At the PBEsol on HSE06 geometries level, a Pb dopant on a Si site in low quartz (silica) (charge -1, spin 1/2, about C1 symmetry, nucleus: Pb with 4 O at 2.10 to 2.18 Å, part of the defect and with the most spin) (remark: the isotropic part lacks core polarization) shows an isotropic ²⁰⁷Pb hyperfine coupling a of 29356 MHz and an axial ²⁰⁷Pb hyperfine coupling b (A∥ = a + 2b) of 48.9 MHz.